Computed values

formula, theory, work of separation [J/m²], shortest distance across [Å]
"cubic KMgF3(110)/orthorhombic GdScO3(001), fit 2", r2SCAN+rVV10, 2.16, 2.01